{"compound": "copper aluminate (CuAl₂O₄)", "space_group": "Fd3̄m", "method": "LDA", "remark": "doubtful", "DOS near EF (about ±0.4 eV) [states/eV per atom]": 0.413, "DOS spin polarization near EF [%]": -94.87}
{"compound": "GeSi₉C₂", "space_group": "Pm", "system": "-1% uniaxial strain along [100]", "method": "PBE+D3", "DOS near EF (about ±0.4 eV) [states/eV per atom]": 0.083}
{"compound": "Ga3Al3N4Sb2", "space_group": "P3m1", "system": "at 4 GPa", "method": "rev-vdW-DF2", "remark": "doubtful: the average over energy may be far from the value at the Fermi level itself, and can even change the other way", "DOS near EF (about ±0.4 eV) [states/eV per atom]": 0.221}
{"compound": "TaNbW₂S₄Se₄", "space_group": "P6̄m2", "method": "PBE", "DOS near EF (about ±0.4 eV) [states/eV per atom]": 0.402}
{"compound": "CoAgNi", "space_group": "P3m1", "system": "-0.75% uniaxial strain along [0001]", "method": "r2SCAN", "remark": "doubtful", "DOS near EF (about ±0.4 eV) [states/eV per atom]": 0.910, "maximum spin magnetic moment on a single atom [μB]": 1.963}
{"compound": "Si₇C₄Ge₃", "space_group": "R3m", "system": "-1.5% biaxial strain in the (0001) plane", "method": "GFN1-xTB (tight binding)", "DOS near EF (about ±0.4 eV) [states/eV per atom]": 0.227}
{"compound": "HfMo₂N₃", "space_group": "P6₃/mmc", "method": "PBE", "DOS near EF (about ±0.4 eV) [states/eV per atom]": 0.350, "energy relative to the ordered P6̄m2 structure [meV atom⁻¹]": -17.77}
{"compound": "TaMo₃Se₈", "space_group": "P6̄m2", "system": "-1.6% biaxial strain in the (0001) plane", "method": "PBE", "remark": "doubtful", "DOS near EF (about ±0.4 eV) [states/eV per atom]": 0.215}
{"compound": "Ca₄Al₂Mn₂O₁₁", "space_group": "P4/mmm", "method": "PBEsol", "remark": "not the ground state", "DOS near EF (about ±0.4 eV) [states/eV per atom]": 0.078, "DOS spin polarization near EF [%]": 70.40, "maximum spin magnetic moment on a single atom [μB]": 2.581}
{"compound": "TiMo₂ReS₈", "space_group": "P3m1", "method": "PBE+D3(BJ)", "DOS near EF (about ±0.4 eV) [states/eV per atom]": 0.297, "DOS spin polarization near EF [%]": 18.05, "maximum spin magnetic moment on a single atom [μB]": 0.454}
{"compound": "MnFePtNi₉", "space_group": "P4mm", "system": "+3.6% shear strain between [110] and [001]", "method": "PBE", "DOS near EF (about ±0.4 eV) [states/eV per atom]": 1.134, "DOS spin polarization near EF [%]": -41.22, "maximum spin magnetic moment on a single atom [μB]": 3.369, "strain energy per atom [meV atom⁻¹]": 5.838, "shear stress τ [GPa]": 4.478}
{"compound": "TaW3C2", "space_group": "P63/mmc", "system": "at 12 GPa", "method": "PBEsol", "DOS near EF (about ±0.4 eV) [states/eV per atom]": 0.655}
{"compound": "Mo2C", "space_group": "Pbcn", "system": "+2% biaxial strain in the (001) plane", "method": "r2SCAN", "DOS near EF (about ±0.4 eV) [states/eV per atom]": 0.571}
{"compound": "Ru6Rh7Co", "space_group": "P3m1", "method": "optB88-vdW", "DOS near EF (about ±0.4 eV) [states/eV per atom]": 1.227, "DOS spin polarization near EF [%]": -0.84, "maximum spin magnetic moment on a single atom [μB]": 1.401}
{"compound": "BaZrNi8Sn2", "space_group": "Cmmm", "method": "PBE", "DOS near EF (about ±0.4 eV) [states/eV per atom]": 0.938}
{"compound": "monoclinic Nb6C5", "space_group": "C2/m", "method": "PBEsol", "DOS near EF (about ±0.4 eV) [states/eV per atom]": 0.344}